RbCaAuS2 (space group Cmme); GGA-PBEsol; hole effective mass (harmonic mean over directions) 1.213 m_e